DFT results

r²SCAN gives Sr6ZnIn5 (Cmmm, #65) an unscreened Drude plasma energy of 4.63 eV, a lowest of the three principal unscreened plasma energies of 3.92 eV, an energy of the lowest plasmon mode of 10.05 eV, a Q_LSP (−ε′/ε″) at 633 nm of 0.62, a solar energy absorption of an opaque layer of 34 % and a visible light transmittance of a 10 nm film of 35 %.

r²SCAN predicts that Au3Si (Pmmn, #59) has an unscreened Drude plasma energy of 5.56 eV, a lowest of the three principal unscreened plasma energies of 4.89 eV, an energy of the lowest plasmon mode of 14.25 eV, a Q_LSP (−ε′/ε″) at 633 nm of 0.79, a solar energy absorption of an opaque layer of 30 % and a visible light transmittance of a 10 nm film of 22 %.

r²SCAN gives Y3Mg3PtCuZn (P-6, #174) an unscreened Drude plasma energy of 3.76 eV, a lowest of the three principal unscreened plasma energies of 3.24 eV, an energy of the lowest plasmon mode of 12.44 eV, a Q_LSP (−ε′/ε″) at 633 nm of 0.49, a solar energy absorption of an opaque layer of 35 % and a visible light transmittance of a 10 nm film of 27 %.

r²SCAN+rVV10 gives La3Te2S2 (C2/m, #12) an unscreened Drude plasma energy of 2.17 eV, a lowest of the three principal unscreened plasma energies of 1.60 eV, an energy of the lowest plasmon mode of 1.09 eV, a width of the transparency window above the plasmon of 0.33 eV, a solar energy absorption of an opaque layer of 77 % and a visible light transmittance of a 10 nm film of 83 %.

r²SCAN gives Ir5In3 (Cmmm, #65) an unscreened Drude plasma energy of 3.82 eV, a lowest of the three principal unscreened plasma energies of 3.00 eV, an energy of the lowest plasmon mode of 16.84 eV, a Q_LSP (−ε′/ε″) at 633 nm of 0.26, a solar energy absorption of an opaque layer of 37 % and a visible light transmittance of a 10 nm film of 22 %.

r²SCAN+rVV10 predicts that Au3Sb2Te2 (P-1) has an unscreened Drude plasma energy of 4.07 eV, a lowest of the three principal unscreened plasma energies of 2.41 eV, an energy of the lowest plasmon mode of 11.01 eV, a Q_LSP (−ε′/ε″) at 633 nm of 0.06, a solar energy absorption of an opaque layer of 43 % and a visible light transmittance of a 10 nm film of 26 %.

r²SCAN gives CaTi2Rh3 (P4/mmm) an unscreened Drude plasma energy of 3.61 eV, a lowest of the three principal unscreened plasma energies of 3.19 eV, an energy of the lowest plasmon mode of 10.82 eV, a solar energy absorption of an opaque layer of 46 %, a visible light transmittance of a 10 nm film of 27 % and a hyperbolic spectral bandwidth Δ(ħω) of 0.00 eV.

r²SCAN gives NiPt5 (P-62m, #189) an unscreened Drude plasma energy of 5.59 eV, a lowest of the three principal unscreened plasma energies of 4.71 eV, a Q_LSP (−ε′/ε″) at 633 nm of 0.74, a solar energy absorption of an opaque layer of 26 %, a visible light transmittance of a 10 nm film of 21 % and a hyperbolic spectral bandwidth Δ(ħω) of 0.00 eV.

r²SCAN predicts that BaIr5Si3 (Cmcm, #63) has an unscreened Drude plasma energy of 2.52 eV, a lowest of the three principal unscreened plasma energies of 1.68 eV, a solar energy absorption of an opaque layer of 45 %, a visible light transmittance of a 10 nm film of 25 %, a hyperbolic spectral bandwidth Δ(ħω) of 0.00 eV and an absorptive part ε_2 of the interband dielectric function averaged from 800 to 2500 nm of 40.

r²SCAN predicts that AuGe (P63/mmc, #194) has an unscreened Drude plasma energy of 7.55 eV, a lowest of the three principal unscreened plasma energies of 7.27 eV, an energy of the lowest plasmon mode of 12.62 eV, a Q_LSP (−ε′/ε″) at 633 nm of 0.94, a solar energy absorption of an opaque layer of 24 % and a visible light transmittance of a 10 nm film of 17 %.

r²SCAN predicts that SrPdSn2Si (I4mm, #107) has an unscreened Drude plasma energy of 4.43 eV, a lowest of the three principal unscreened plasma energies of 3.98 eV, an energy of the lowest plasmon mode of 12.76 eV, a solar energy absorption of an opaque layer of 41 %, a visible light transmittance of a 10 nm film of 20 % and a hyperbolic spectral bandwidth Δ(ħω) of 0.00 eV.

r²SCAN predicts that ScTi2B6 (P6/mmm, #191) has an unscreened Drude plasma energy of 5.01 eV, a lowest of the three principal unscreened plasma energies of 4.73 eV, an energy of the lowest plasmon mode of 21.89 eV, a solar energy absorption of an opaque layer of 48 %, a visible light transmittance of a 10 nm film of 22 % and a hyperbolic spectral bandwidth Δ(ħω) of 0.00 eV.

r²SCAN predicts that YIrSb (Pnma, #62) has an unscreened Drude plasma energy of 3.68 eV, a lowest of the three principal unscreened plasma energies of 2.91 eV, an energy of the lowest plasmon mode of 17.24 eV, a solar energy absorption of an opaque layer of 52 %, a visible light transmittance of a 10 nm film of 37 % and a hyperbolic spectral bandwidth Δ(ħω) of 0.00 eV.

r²SCAN predicts that V6CrSi (Amm2, #38) has an unscreened Drude plasma energy of 3.79 eV, a lowest of the three principal unscreened plasma energies of 2.92 eV, an energy of the lowest plasmon mode of 17.86 eV, a Q_LSP (−ε′/ε″) at 633 nm of 0.03, a solar energy absorption of an opaque layer of 38 % and a visible light transmittance of a 10 nm film of 19 %.

r²SCAN gives PdAuO2 (P63/mmc, #194) an unscreened Drude plasma energy of 2.04 eV, a lowest of the three principal unscreened plasma energies of 0.94 eV, an energy of the lowest plasmon mode of 7.82 eV, a solar energy absorption of an opaque layer of 61 %, a visible light transmittance of a 10 nm film of 45 % and a hyperbolic spectral bandwidth Δ(ħω) of 0.01 eV.

r²SCAN predicts that LaPtZn2Al (Imm2, #44) has an unscreened Drude plasma energy of 5.30 eV, a lowest of the three principal unscreened plasma energies of 4.29 eV, an energy of the lowest plasmon mode of 13.39 eV, a Q_LSP (−ε′/ε″) at 633 nm of 0.68, a solar energy absorption of an opaque layer of 33 % and a visible light transmittance of a 10 nm film of 33 %.

r²SCAN gives Rh2TiAl (I4/mmm, #139) an unscreened Drude plasma energy of 4.38 eV, a lowest of the three principal unscreened plasma energies of 1.60 eV, an energy of the lowest plasmon mode of 17.32 eV, a solar energy absorption of an opaque layer of 46 %, a visible light transmittance of a 10 nm film of 21 % and a hyperbolic spectral bandwidth Δ(ħω) of 1.07 eV.

r²SCAN predicts that NbNiRuIr (Pmmm, #47) has an unscreened Drude plasma energy of 5.43 eV, a lowest of the three principal unscreened plasma energies of 4.73 eV, an energy of the lowest plasmon mode of 13.95 eV, a solar energy absorption of an opaque layer of 35 %, a visible light transmittance of a 10 nm film of 7 % and a hyperbolic spectral bandwidth Δ(ħω) of 0.00 eV.

r²SCAN gives Zr5ZnAl4 (P4/mmm, #123) an unscreened Drude plasma energy of 4.59 eV, a lowest of the three principal unscreened plasma energies of 3.26 eV, an energy of the lowest plasmon mode of 16.13 eV, a solar energy absorption of an opaque layer of 43 %, a visible light transmittance of a 10 nm film of 28 % and a hyperbolic spectral bandwidth Δ(ħω) of 0.00 eV.

r²SCAN gives Mg6Pd5As (Immm, #71) an unscreened Drude plasma energy of 4.65 eV, a lowest of the three principal unscreened plasma energies of 4.37 eV, an energy of the lowest plasmon mode of 13.95 eV, a Q_LSP (−ε′/ε″) at 633 nm of 0.66, a solar energy absorption of an opaque layer of 30 % and a visible light transmittance of a 10 nm film of 28 %.

r²SCAN gives Ti2WFe (P4/mmm, #123) an unscreened Drude plasma energy of 4.91 eV, a lowest of the three principal unscreened plasma energies of 2.81 eV, an energy of the lowest plasmon mode of 14.53 eV, a Q_LSP (−ε′/ε″) at 633 nm of 0.07, a solar energy absorption of an opaque layer of 37 % and a visible light transmittance of a 10 nm film of 24 %.

r²SCAN predicts that Sc2Rh3Al (P4/mmm, #123) has an unscreened Drude plasma energy of 3.14 eV, a lowest of the three principal unscreened plasma energies of 1.82 eV, an energy of the lowest plasmon mode of 14.33 eV, a Q_LSP (−ε′/ε″) at 633 nm of 0.13, a solar energy absorption of an opaque layer of 44 % and a visible light transmittance of a 10 nm film of 35 %.

r²SCAN gives Y6C2NS3 (C2/m, #12) an unscreened Drude plasma energy of 3.45 eV, a lowest of the three principal unscreened plasma energies of 3.21 eV, an energy of the lowest plasmon mode of 1.17 eV, an interband absorption edge of 1.43 eV, a width of the transparency window above the plasmon of 0.26 eV and a solar energy absorption of an opaque layer of 67 %.

r²SCAN predicts that Ca2PdPt3Zn4 (P-4m2) has an unscreened Drude plasma energy of 4.24 eV, a lowest of the three principal unscreened plasma energies of 3.79 eV, an energy of the lowest plasmon mode of 10.10 eV, a Q_LSP (−ε′/ε″) at 633 nm of 0.49, a solar energy absorption of an opaque layer of 35 % and a visible light transmittance of a 10 nm film of 27 %.

r²SCAN predicts that Hf2ZrMn (P4/mmm, #123) has an unscreened Drude plasma energy of 3.50 eV, a lowest of the three principal unscreened plasma energies of 2.28 eV, an energy of the lowest plasmon mode of 8.78 eV, a Q_LSP (−ε′/ε″) at 633 nm of 0.34, a solar energy absorption of an opaque layer of 38 % and a visible light transmittance of a 10 nm film of 29 %.

r²SCAN gives La6N2Se3S (C2/m, #12) an unscreened Drude plasma energy of 2.96 eV, a lowest of the three principal unscreened plasma energies of 2.20 eV, an energy of the lowest plasmon mode of 1.94 eV, a width of the transparency window above the plasmon of 0.00 eV, a solar energy absorption of an opaque layer of 57 % and a visible light transmittance of a 10 nm film of 83 %.

r²SCAN gives MgAg5Au6 (Cmmm) an unscreened Drude plasma energy of 7.94 eV, a lowest of the three principal unscreened plasma energies of 7.53 eV, a Q_LSP (−ε′/ε″) at 633 nm of 3.9, a solar energy absorption of an opaque layer of 17 %, a visible light transmittance of a 10 nm film of 52 % and a hyperbolic spectral bandwidth Δ(ħω) of 0.00 eV.

r²SCAN predicts that InSn2 (C2/m, #12) has an unscreened Drude plasma energy of 9.83 eV, a lowest of the three principal unscreened plasma energies of 9.12 eV, an energy of the lowest plasmon mode of 12.45 eV, a Q_LSP (−ε′/ε″) at 633 nm of 1.7, a solar energy absorption of an opaque layer of 12 % and a visible light transmittance of a 10 nm film of 11 %.

r²SCAN predicts that CrMnRuSn (F-43m) has an unscreened Drude plasma energy of 3.96 eV, an energy of the lowest plasmon mode of 17.91 eV, a solar energy absorption of an opaque layer of 53 %, a visible light transmittance of a 10 nm film of 27 % and an absorptive part ε_2 of the interband dielectric function averaged from 800 to 2500 nm of 13.

r²SCAN gives LaPtGa2Al (Imm2, #44) an unscreened Drude plasma energy of 4.60 eV, a lowest of the three principal unscreened plasma energies of 4.03 eV, an energy of the lowest plasmon mode of 13.70 eV, a Q_LSP (−ε′/ε″) at 633 nm of 0.32, a solar energy absorption of an opaque layer of 40 % and a visible light transmittance of a 10 nm film of 27 %.

r²SCAN predicts that Y4RuAu (C2/c, #15) has an unscreened Drude plasma energy of 2.16 eV, a lowest of the three principal unscreened plasma energies of 2.01 eV, an energy of the lowest plasmon mode of 11.78 eV, a Q_LSP (−ε′/ε″) at 633 nm of 0.06, a solar energy absorption of an opaque layer of 45 % and a visible light transmittance of a 10 nm film of 32 %.

r²SCAN predicts that HfTaAlC (P-6m2) has an unscreened Drude plasma energy of 3.65 eV, a lowest of the three principal unscreened plasma energies of 3.09 eV, an energy of the lowest plasmon mode of 19.54 eV, a solar energy absorption of an opaque layer of 48 %, a visible light transmittance of a 10 nm film of 29 % and a hyperbolic spectral bandwidth Δ(ħω) of 0.00 eV.